Simulation summary

- La₂Be₂O₅ (lanthanum beryllium oxide) (space group No. 15): r2SCAN meta-GGA largest principal value of the r2SCAN BTE lattice thermal conductivity tensor at 300 K 3.02 W m⁻¹ K⁻¹
- ZnBe2Te3 (space group Cc): r2SCAN meta-GGA largest principal value of the r2SCAN BTE lattice thermal conductivity tensor at 300 K 18.68 W m⁻¹ K⁻¹
- BeSiSbP (space group Cc): r2SCAN meta-GGA largest principal value of the r2SCAN BTE lattice thermal conductivity tensor at 300 K 50.46 W m⁻¹ K⁻¹
- LuMoO₄ (lutetium molybdenum oxide) (space group No. 2), temperature: 300: r2SCAN meta-GGA largest principal value of the r2SCAN BTE lattice thermal conductivity tensor at 300 K 9.80 W m⁻¹ K⁻¹, r2SCAN-BTE orientationally averaged lattice thermal conductivity at 300 K in the isotopically pure limit 7.80 W m⁻¹ K⁻¹, four-phonon scattering rate of heat-carrying phonons normalized to their total rate at 300 K (Boltzmann equation, r2SCAN functional) 3.8 %, MFP below which phonons contribute 50% of κ_lat at 300 K (r²SCAN, BTE) 42.7 nm, a-axis lattice thermal conductivity at 300 K (r2SCAN, phonon BTE) 8.40 W m⁻¹ K⁻¹, b-axis κl at T = 300 K obtained by solving the BTE with the r²SCAN functional 7.94 W m⁻¹ K⁻¹
- ordered Hg₀.₅Zn₀.₅S (space group No. 160): r2SCAN meta-GGA largest principal value of the r2SCAN BTE lattice thermal conductivity tensor at 300 K 1.96 W m⁻¹ K⁻¹
- ZrSn2O6 (space group P-31m): r2SCAN meta-GGA largest principal value of the r2SCAN BTE lattice thermal conductivity tensor at 300 K 17.68 W m⁻¹ K⁻¹
- Ca₂PBr (space group No. 166): r2SCAN+rVV10 largest principal value of the r2SCAN BTE lattice thermal conductivity tensor at 300 K 3.18 W m⁻¹ K⁻¹
- AgZn₂InTe₄ (silver zinc indium telluride) (space group No. 121): r2SCAN+rVV10 largest principal value of the r2SCAN BTE lattice thermal conductivity tensor at 300 K 3.78 W m⁻¹ K⁻¹
- kesterite Ag₂ZnGeS₄: r2SCAN+rVV10 largest principal value of the r2SCAN BTE lattice thermal conductivity tensor at 300 K 0.74 W m⁻¹ K⁻¹
- YBiTe3 (space group R3m): r2SCAN+rVV10 largest principal value of the r2SCAN BTE lattice thermal conductivity tensor at 300 K 2.87 W m⁻¹ K⁻¹
- SrPdTeO₆ (space group No. 163), temperature: 300: r2SCAN+rVV10 largest principal value of the r2SCAN BTE lattice thermal conductivity tensor at 300 K 11.69 W m⁻¹ K⁻¹, r2SCAN-BTE orientationally averaged lattice thermal conductivity at 300 K in the isotopically pure limit 9.55 W m⁻¹ K⁻¹, four-phonon scattering rate of heat-carrying phonons normalized to their total rate at 300 K (Boltzmann equation, r2SCAN functional) 3.9 %, MFP below which phonons contribute 50% of κ_lat at 300 K (r²SCAN, BTE) 30.9 nm, a-axis lattice thermal conductivity at 300 K (r2SCAN, phonon BTE) 11.69 W m⁻¹ K⁻¹, b-axis κl at T = 300 K obtained by solving the BTE with the r²SCAN functional 11.69 W m⁻¹ K⁻¹
- Na₂Sr₂Si₅O₁₃ (space group No. 2), temperature: 300: r2SCAN meta-GGA largest principal value of the r2SCAN BTE lattice thermal conductivity tensor at 300 K 2.02 W m⁻¹ K⁻¹, r2SCAN-BTE orientationally averaged lattice thermal conductivity at 300 K in the isotopically pure limit 1.60 W m⁻¹ K⁻¹, four-phonon scattering rate of heat-carrying phonons normalized to their total rate at 300 K (Boltzmann equation, r2SCAN functional) 23.0 %, MFP below which phonons contribute 50% of κ_lat at 300 K (r²SCAN, BTE) 5.1 nm, a-axis lattice thermal conductivity at 300 K (r2SCAN, phonon BTE) 2.01 W m⁻¹ K⁻¹, b-axis κl at T = 300 K obtained by solving the BTE with the r²SCAN functional 1.20 W m⁻¹ K⁻¹
- ScInTe₃ (scandium indium telluride) (space group No. 36): r2SCAN+rVV10 largest principal value of the r2SCAN BTE lattice thermal conductivity tensor at 300 K 4.12 W m⁻¹ K⁻¹
- Ho2O2S (space group P-3m1): r2SCAN+rVV10 largest principal value of the r2SCAN BTE lattice thermal conductivity tensor at 300 K 20.06 W m⁻¹ K⁻¹
- Sc₃GaO₆ (scandium gallium oxide) (space group No. 148): r2SCAN meta-GGA largest principal value of the r2SCAN BTE lattice thermal conductivity tensor at 300 K 13.08 W m⁻¹ K⁻¹
- AgGa₂AsTe₂ (space group No. 119): r2SCAN+rVV10 largest principal value of the r2SCAN BTE lattice thermal conductivity tensor at 300 K 3.06 W m⁻¹ K⁻¹
- Al₂BiAs (aluminum bismuth arsenide) (space group No. 122): r2SCAN+rVV10 largest principal value of the r2SCAN BTE lattice thermal conductivity tensor at 300 K 20.34 W m⁻¹ K⁻¹
- YScV₂O₈ (yttrium scandium vanadium oxide) (space group No. 119): r2SCAN meta-GGA largest principal value of the r2SCAN BTE lattice thermal conductivity tensor at 300 K 3.13 W m⁻¹ K⁻¹, relative increase in r²SCAN κ_lat at T = 300 K on removing phonon-isotope scattering 0.1 %
- O3-NaScO₂: r2SCAN meta-GGA largest principal value of the r2SCAN BTE lattice thermal conductivity tensor at 300 K 15.42 W m⁻¹ K⁻¹
- RaAl₂O₄ (radium aluminum oxide) (space group No. 182): r2SCAN meta-GGA largest principal value of the r2SCAN BTE lattice thermal conductivity tensor at 300 K 3.80 W m⁻¹ K⁻¹
- HgBeTe2 (space group I-42d): r2SCAN meta-GGA largest principal value of the r2SCAN BTE lattice thermal conductivity tensor at 300 K 1.72 W m⁻¹ K⁻¹, relative increase in r²SCAN κ_lat at T = 300 K on removing phonon-isotope scattering 0.46 %
- orthorhombic ZnSiN₂: r2SCAN meta-GGA largest principal value of the r2SCAN BTE lattice thermal conductivity tensor at 300 K 60.29 W m⁻¹ K⁻¹
- Ga₂GeTe (space group No. 122): r2SCAN+rVV10 largest principal value of the r2SCAN BTE lattice thermal conductivity tensor at 300 K 11.06 W m⁻¹ K⁻¹
- ordered Cd₀.₅Zn₀.₅GeP₂ (space group No. 82): r2SCAN+rVV10 largest principal value of the r2SCAN BTE lattice thermal conductivity tensor at 300 K 20.34 W m⁻¹ K⁻¹, fraction of lattice thermal conductivity κL retained in 50 nm grains at 300 K in r2SCAN with van der Waals interactions 23.6 %